Computed values

According to r2SCAN + T-matrix and Boltzmann transport, gold at the indium position in indium gallium zinc oxide (space group R3m) (direction-averaged, ordered cell, neutral charge state) (remark: this method missed its lab check; the real, disordered material conducts heat much less well) has a threshold defect concentration (lowering the lattice thermal conductivity at 300 K by 10%) of 5.9e+19 cm⁻³.